formula, space group, case, method, nearest Cl–Si separation [Å], nearest Cl–Ru separation [Å], Cl offset from the nearest ideal Si position [Å]
RuSi, Pm-3m, "interstitial Cl, most stable site, Cl next to 2 Si and 4 Ru", DFT (r2SCAN), 2.11, 2.39, 1.46